crystal & symmetry & system & method & result \\
\hline
Sn2TeI2 & R-3m & - & HSE06+D3 & volume per atom 35 Å³/atom \\
niobium pentoxide & P2/m & - & DFT (r2SCAN) & calculated Kane energy at the minimum direct band gap 0.01 eV \\
cubic cesium potassium antimonide & - & - & DD-r2SCANH with spin-orbit coupling & bandgap difference (lowest direct − fundamental, DD-r2SCANH) 0.00 eV \\
KBaAg & Cmcm & - & DFT-PBE & E_f -0.2 eV/atom \\
GaTeI & Pnnm & gap: own, wavelength: 2000, thickness: 500 & r2SCAN+rVV10 & birefringence (λ = 2000 nm) 0.234 \\
Ta2B2O11C2 & Amm2 & - & r2SCAN+rVV10 & magnetic moment 0.0 μ_B/atom \\
Ce2Ba3O7 & Cmc21 & - & hybrid DFT (HSE06) & calculated minimum direct band gap 4.12 eV \\
AlZnPd2 & Fm-3m & - & DFT (r2SCAN) & α_sol (flat surface) 23 %; −ε′/ε″ (633 nm) 2.84; optical reflectivity at a wavelength of 633 nm 82 %; visible light transmittance of a film 10 nm thick 61 % \\
AgLuTe2 & P3m1 & - & DFT (r2SCAN) & optical permittivity ε_opt 8.74 \\
Zr2Mg2Se2S3 & P-3m1 & - & r2SCAN, for the best-conducting or the mean polarisation & lowest plasmon energy for the electric field along the most conductive direction or averaged over directions 19.09 eV \\
La3O2NSe & R3m & - & DFT (r2SCAN) & magnetic moment 0.0 μ_B/atom \\
Sn4IrNa & I4/mcm & - & DFT (r2SCAN) & bandwidth of hyperbolic dispersion 0.00 eV; chroma in the L*a*b* color space 8; lightness in CIE L*a*b* colour space 76; CIELAB a* 0.00; b* color value (+ yellow, − blue) 8; smallest principal plasma frequency ħω_p 2.51 eV \\